Calculated properties

Q: What does N12 give for PbFe<sub>3</sub>Ba<sub>4</sub>O<sub>12</sub> (space group Im-3m)?
A: The density of states within about 0.4 eV of the Fermi energy is 0.345 states/eV per atom and the maximum local spin moment is 2.896 Bohr magnetons.

Task: estimate the r2SCAN+D3(BJ) result for Br at the Se position (site 1 of 4) in WTaS<sub>2</sub>Se<sub>2</sub> (space group Pm) (1 in 8).
Answer: density of states within about 0.4 eV of the Fermi energy 0.334 states/eV per atom

Q: What does LDA give for Hf2Zr2P3O (space group Cmmm)?
A: The density of states within about 0.4 eV of the Fermi energy is 0.511 states/eV per atom.

Q: What does r²SCAN give for As substituting for V in A15 V3Au (space group Pm-3n) (1 in 24)?
A: The density of states within about 0.4 eV of the Fermi energy is 1.219 states/eV per atom.

Task: estimate the AM05 result for Ni at the Ge position in Ti<sub>5</sub>Ge<sub>3</sub> (space group P6<sub>3</sub>/mcm) (1 in 12).
Answer: density of states within about 0.4 eV of the Fermi energy 0.818 states/eV per atom

Task: estimate the r²SCAN result for Co at the Rh position in Rh<sub>2</sub>Au<sub>2</sub>Sr<sub>3</sub>Ge<sub>4</sub> (space group C2/m) (1 in 6).
Answer: density of states within about 0.4 eV of the Fermi energy 0.404 states/eV per atom, spin polarization ratio near the Fermi energy 6.78 %, total magnetic moment per cell 1.239 Bohr magnetons and maximum local spin moment 1.296 Bohr magnetons

Task: estimate the HSE result for Pb at the In position in InZr<sub>3</sub>Hf<sub>3</sub> (space group P6<sub>3</sub>/m) (1 in 4).
Answer: density of states within about 0.4 eV of the Fermi energy 0.700 states/eV per atom

Q: What does r2SCAN+rVV10 give for O at the C position (site 1 of 2) in Nb<sub>2</sub>TaC<sub>3</sub> (space group C2/m) (1 in 18)?
A: The density of states within about 0.4 eV of the Fermi energy is 0.325 states/eV per atom.